The (001) surface of Ti5MoMn6 in Immm (18.7 Å film) was studied in r2SCAN meta-GGA (remark: doubtful), where its density of states within about 0.2 eV of the Fermi level equals 0.759 states/eV per atom, its spin polarisation near the Fermi level equals -57.95 % and its largest spin moment on one atom equals 3.210 μB.
Within HSE06 hybrid DFT, the (100) surface of Pt2AuGa2 intermetallic in P4/mbm, no. 127 (3.7 Å thin film) is found to have a density of states within about 0.2 eV of the Fermi level of 0.360 states/eV per atom.
The (100) surface of barium strontium germanide Ba2SrGe6 in Immm, no. 71 (9.3 Å thin film) was studied in r2SCAN meta-GGA, where its density of states within about 0.2 eV of the Fermi level equals 0.328 states/eV per atom.
A (0001)-cut slab of Ru2Co5 intermetallic (thickness ≈ 14 Å, indexed as {111} in the underlying cubic cell, Ir substituted for the outermost Ru) was studied in HISS, where its density of states within about 0.2 eV of the Fermi level equals 0.257 states/eV per atom, its spin polarisation near the Fermi level equals -16.67 % and its largest spin moment on one atom equals 2.210 μB.
Within DFT (PBEsol), a (111) film of Rh3Ga (about 13 Å thick, with Pt for the outermost Ga) is found to have a density of states within about 0.2 eV of the Fermi level of 1.211 states/eV per atom.
MgTaPt2 intermetallic in P4/mmm, no. 123 was studied in HISS+SOC, where its density of states within about 0.2 eV of the Fermi level equals 0.285 states/eV per atom and its mean Fermi velocity equals 7.721 10⁵ m/s.
The (100) surface of La2Ir2Ni intermetallic in Immm, no. 71 (8.5 Å thin film) was studied in DFT-LDA, where its density of states within about 0.2 eV of the Fermi level equals 0.965 states/eV per atom.
YNi2Al2 intermetallic in I4/mmm, no. 139 was studied in r2SCAN meta-GGA, where its density of states within about 0.2 eV of the Fermi level equals 0.804 states/eV per atom.
Within DFT (PBEsol), the (10-10) surface of CoMoAs2 in P63/mmc (14.8 Å film) is found to have a density of states within about 0.2 eV of the Fermi level of 0.660 states/eV per atom.
Within r²SCAN+D3(BJ), the (010) surface of Mg6InGa5 intermetallic in C2/m, no. 12 (12.9 Å thin film) (remark: doubtful) is found to have a density of states within about 0.2 eV of the Fermi level of 0.355 states/eV per atom.
The (110) surface of MnRhTe in F-43m (10.7 Å film) was studied in r2SCAN meta-GGA, where its density of states within about 0.2 eV of the Fermi level equals 0.445 states/eV per atom, its spin polarisation near the Fermi level equals 67.37 % and its largest spin moment on one atom equals 4.103 μB.
The (100) surface of NbWMo in I4mm (11.1 Å film) was studied in r2SCAN meta-GGA, where its density of states within about 0.2 eV of the Fermi level equals 0.833 states/eV per atom.
The (10-10) surface of CaScBi2 intermetallic in R-3m, no. 166 (12.2 Å thin film) was studied in r2SCAN meta-GGA (remark: doubtful), where its density of states within about 0.2 eV of the Fermi level equals 0.265 states/eV per atom.
Within DFT-LDA, the (110) surface of Pt4Cu intermetallic in I4/m, no. 87 (8.6 Å thin film) is found to have a density of states within about 0.2 eV of the Fermi level of 1.538 states/eV per atom.
BaMg3 intermetallic in P63/mmc, no. 194 was studied in r2SCAN meta-GGA, where its density of states within about 0.2 eV of the Fermi level equals 0.945 states/eV per atom.
NbCu2 intermetallic in P6/mmm, no. 191 was studied in HISS, where its density of states within about 0.2 eV of the Fermi level equals 0.191 states/eV per atom and its mean Fermi velocity equals 7.032 10⁵ m/s.
An isolated sheet of vanadium tin selenide VSnSe4 in C2/m, no. 12 (number of layers: 1) was studied in rVV10, where its density of states within about 0.2 eV of the Fermi level equals 0.516 states/eV per atom, its spin polarisation near the Fermi level equals 41.88 % and its largest spin moment on one atom equals 1.148 μB.
Within TASK, a La3Te2S(11-20) slab in P-3m1, no. 164 (8.6 Å thin film) is found to have a density of states within about 0.2 eV of the Fermi level of 0.511 states/eV per atom.
The (11-20) surface of dihafnium sulfide (Hf2S) in P-3m1, no. 164 (8.5 Å thin film) was studied in HISS+SOC, where its density of states within about 0.2 eV of the Fermi level equals 0.360 states/eV per atom.
Within r2SCAN meta-GGA, Fe6PtNi2 intermetallic in C2/m, no. 12 is found to have a density of states within about 0.2 eV of the Fermi level of 0.669 states/eV per atom, a spin polarisation near the Fermi level of -61.08 % and a largest spin moment on one atom of 2.889 μB.
The (100) surface of VRh2Ga intermetallic in I4/mmm, no. 139 (5.9 Å thin film) was studied in HISS, where its density of states within about 0.2 eV of the Fermi level equals 0.271 states/eV per atom, its spin polarisation near the Fermi level equals 15.13 % and its largest spin moment on one atom equals 2.368 μB.
A (10-10)-cut slab of Mg3Sc3Pd2Au intermetallic (with a thickness of about 12 Å, orientation given in the ordered crystal's own axes) was studied in vdW-DF-cx, where its density of states within about 0.2 eV of the Fermi level equals 0.876 states/eV per atom.
Within DFT-LDA, the cobalt tungsten phosphide CoWP2 in P63/mmc, no. 194 (remark: doubtful) is found to have a density of states within about 0.2 eV of the Fermi level of 0.420 states/eV per atom.
The (100) surface of Ta5Au intermetallic in Cmmm, no. 65 (5.1 Å thin film) was studied in r2SCAN meta-GGA, where its density of states within about 0.2 eV of the Fermi level equals 0.956 states/eV per atom.